We ran PBEsol ΔSCF on r2SCAN+rVV10 geometries on an N atom (in C9H17N2O3Ti; bonded to 2 C and Ti; one of 2 alike) of the adsorbed product of the step O-Ti(C5H5)(NMe2)2* + O3 → O-Ti(NMe2)2(C5H5O3)* (earlier: TiCp(NMe2)3 binds at O-H and loses NMe2 as HNMe2) on α-cristobalite SiO2(101) with 4.9 single silanols per nm² (coverage 0.61 per nm²) (remark: its lab check passed, but had no case like this; the product may have lower forms) and found that its N 1s binding energy (referenced to the vacuum level of the adsorbate-free surface, calibrated to one measured line) is 403.88 eV.
When the reaction WOCl4* → WOCl3* + Cl* on Si-terminated tetragonal WSi2(112) precovered with 3.2 N(CH3)2 per nm² (periodic surface cell of 1.24 square nanometres) is calculated with RPBE//rev-vdW-DF2 (remark: the layer rearranges into a higher form than its reference, and a lower one may exist; any barrier to entering the layer is left out), the transition-state energy relative to the gas-phase reactant is 1.31 eV.